DFT results

## La2Cu3AgSn4 [P-4m2]
r2SCAN meta-GGA results
electrons per atom (filled shells, Ag 4d): 9.7
band centre from the Fermi level (filled shells, Ag 4d): -5.35 eV
electrons per atom (filled shells, Sn 5s): 1.4
band centre from the Fermi level (filled shells, Sn 5s): -7.56 eV
electrons per atom (filled shells, Sn 5p): 3.0
band centre from the Fermi level (filled shells, Sn 5p): -2.79 eV

## lead-tin yellow type I (Pb₂SnO₄) [P4₂/mbc]
r2SCAN meta-GGA results
electrons per atom (filled shells, Pb 6s): 1.7
band centre from the valence band top (filled shells, Pb 6s): -5.66 eV
electrons per atom (filled shells, Pb 6p): 1.1
band centre from the valence band top (filled shells, Pb 6p): -2.54 eV
electrons per atom (filled shells, Sn 5s): 0.7
band centre from the valence band top (filled shells, Sn 5s): -6.54 eV

## Ni₃RuAl₄ [P4/mmm]
r2SCAN meta-GGA results
electrons per atom (filled shells, Ni 3d): 8.9
band centre from the Fermi level (filled shells, Ni 3d): -2.42 eV
electrons per atom (filled shells, Ru 4d): 7.7
band centre from the Fermi level (filled shells, Ru 4d): -2.48 eV
electrons per atom (filled shells, Al 3p): 2.3
band centre from the Fermi level (filled shells, Al 3p): -4.43 eV

## C₆H₁₂Cl₆N₈O₂P₆ [P1̄]
r2SCAN+rVV10 results
electrons per atom (filled shells, O 2p): 4.7
band centre from the valence band top (filled shells, O 2p): -4.16 eV
electrons per atom (filled shells, N 2p): 4.3
band centre from the valence band top (filled shells, N 2p): -3.24 eV
electrons per atom (filled shells, Cl 3p): 5.2
band centre from the valence band top (filled shells, Cl 3p): -2.88 eV

## ZrTa2Ga2 [P4/mbm]
r2SCAN meta-GGA results
electrons per atom (filled shells, Ga 4p): 2.4
band centre from the Fermi level (filled shells, Ga 4p): -2.91 eV

## BiNiSe [Pmn21]
r2SCAN meta-GGA results
electrons per atom (filled shells, Bi 6s): 1.9
band centre from the Fermi level (filled shells, Bi 6s): -11.17 eV
electrons per atom (filled shells, Bi 6p): 3.0
band centre from the Fermi level (filled shells, Bi 6p): -3.48 eV
electrons per atom (filled shells, Ni 3d): 8.8
band centre from the Fermi level (filled shells, Ni 3d): -2.13 eV

## Li₁₃Cd₃ [Amm2]
r2SCAN meta-GGA results
electrons per atom (filled shells, Cd 4d): 10
band centre from the Fermi level (filled shells, Cd 4d): -8.91 eV

## Pt₂InSn₂ [P6₃/mmc]
r2SCAN meta-GGA results
electrons per atom (filled shells, Pt 5d): 9.0
band centre from the Fermi level (filled shells, Pt 5d): -3.60 eV
electrons per atom (filled shells, In 5s): 1.3
band centre from the Fermi level (filled shells, In 5s): -5.39 eV
electrons per atom (filled shells, In 5p): 2.0
band centre from the Fermi level (filled shells, In 5p): -3.49 eV

## ScRh₂Al [Fm3̄m]
r2SCAN meta-GGA results
electrons per atom (filled shells, Sc 3d): 1.8
band centre from the Fermi level (filled shells, Sc 3d): -3.06 eV
electrons per atom (filled shells, Rh 4d): 8.4
band centre from the Fermi level (filled shells, Rh 4d): -3.08 eV
electrons per atom (filled shells, Al 3p): 2.2
band centre from the Fermi level (filled shells, Al 3p): -3.64 eV

## Rh₃PdGe₄ [Pm]
r2SCAN meta-GGA results
electrons per atom (filled shells, Rh 4d): 8.4
band centre from the Fermi level (filled shells, Rh 4d): -2.79 eV
electrons per atom (filled shells, Pd 4d): 9.2
band centre from the Fermi level (filled shells, Pd 4d): -3.71 eV
electrons per atom (filled shells, Ge 4s): 1.4
band centre from the Fermi level (filled shells, Ge 4s): -8.97 eV

## Ba2Mg5In3 [P-4m2]
r2SCAN meta-GGA results
electrons per atom (filled shells, Ba 5p): 6.0
band centre from the Fermi level (filled shells, Ba 5p): -13.93 eV
electrons per atom (filled shells, In 5s): 1.4
band centre from the Fermi level (filled shells, In 5s): -5.48 eV
electrons per atom (filled shells, In 5p): 2.9
band centre from the Fermi level (filled shells, In 5p): -2.01 eV

## Na₃ScU₂N₆ [C2/m]
r2SCAN meta-GGA results
electrons per atom (filled shells, N 2p): 3.9
band centre from the valence band top (filled shells, N 2p): -1.95 eV

## Pd₉Sn₂Sb [P4/mmm]
r2SCAN meta-GGA results
electrons per atom (filled shells, Sb 5s): 1.6
band centre from the Fermi level (filled shells, Sb 5s): -10.15 eV
electrons per atom (filled shells, Sb 5p): 3.0
band centre from the Fermi level (filled shells, Sb 5p): -5.13 eV

## Sr2Ag2Sn3 [Cmcm]
r2SCAN meta-GGA results
electrons per atom (filled shells, Ag 4d): 9.8
band centre from the Fermi level (filled shells, Ag 4d): -4.76 eV
electrons per atom (filled shells, Sn 5s): 1.6
band centre from the Fermi level (filled shells, Sn 5s): -7.25 eV
electrons per atom (filled shells, Sn 5p): 3.4
band centre from the Fermi level (filled shells, Sn 5p): -2.08 eV

## BaRuGa₂Al [P4/mmm]
r2SCAN meta-GGA results
electrons per atom (filled shells, Ga 4p): 2.1
band centre from the Fermi level (filled shells, Ga 4p): -2.88 eV
electrons per atom (filled shells, Al 3p): 2.0
band centre from the Fermi level (filled shells, Al 3p): -2.96 eV

## Tl₅SbS₄Cl₂ [Amm2]
r2SCAN+rVV10 results
electrons per atom (filled shells, S 3p): 4.6
band centre from the valence band top (filled shells, S 3p): -2.18 eV
electrons per atom (filled shells, Cl 3p): 5.4
band centre from the valence band top (filled shells, Cl 3p): -2.36 eV

## Sr₂CaAl [P4/mmm]
r2SCAN meta-GGA results
electrons per atom (filled shells, Al 3p): 2.9
band centre from the Fermi level (filled shells, Al 3p): -1.10 eV

## C₁₂H₉Cl₄NO [P1̄]
r2SCAN+rVV10 results
electrons per atom (filled shells, N 2p): 4.1
band centre from the valence band top (filled shells, N 2p): -5.59 eV
electrons per atom (filled shells, Cl 3p): 5.0
band centre from the valence band top (filled shells, Cl 3p): -3.47 eV

## BaRhZn₂In [P4/mmm]
r2SCAN meta-GGA results
electrons per atom (filled shells, In 5s): 1.5
band centre from the Fermi level (filled shells, In 5s): -5.62 eV
electrons per atom (filled shells, In 5p): 2.7
band centre from the Fermi level (filled shells, In 5p): -2.24 eV

## La₂CuAlS₅ [Cmc2₁]
r2SCAN meta-GGA results
electrons per atom (filled shells, S 3p): 4.7
band centre from the valence band top (filled shells, S 3p): -2.79 eV

## Ba2AgAu3As4 [P-4m2]
r2SCAN meta-GGA results
electrons per atom (filled shells, Ba 5p): 6.0
band centre from the Fermi level (filled shells, Ba 5p): -13.64 eV
electrons per atom (filled shells, Ag 4d): 9.8
band centre from the Fermi level (filled shells, Ag 4d): -4.70 eV
electrons per atom (filled shells, Au 5d): 9.6
band centre from the Fermi level (filled shells, Au 5d): -4.83 eV

## MnSO₄·H₂O [C2/c]
r2SCAN+U results
electrons per atom (filled shells, Mn 3d): 5.2
band centre from the valence band top (filled shells, Mn 3d): -2.17 eV
electrons per atom (filled shells, H 1s): 0.4
band centre from the valence band top (filled shells, H 1s): -8.70 eV
electrons per atom (filled shells, S 3p): 1.2
band centre from the valence band top (filled shells, S 3p): -7.38 eV

## Ca₂PtZn₂ [C2/m]
r2SCAN meta-GGA results
electrons per atom (filled shells, Pt 5d): 9.5
band centre from the Fermi level (filled shells, Pt 5d): -3.23 eV
electrons per atom (filled shells, Zn 3d): 10
band centre from the Fermi level (filled shells, Zn 3d): -7.39 eV

## Mg₂Au₆Sn [C2/m]
r2SCAN meta-GGA results
electrons per atom (filled shells, Au 5d): 9.8
band centre from the Fermi level (filled shells, Au 5d): -4.76 eV
electrons per atom (filled shells, Sn 5s): 1.7
band centre from the Fermi level (filled shells, Sn 5s): -7.42 eV
electrons per atom (filled shells, Sn 5p): 3.0
band centre from the Fermi level (filled shells, Sn 5p): -4.20 eV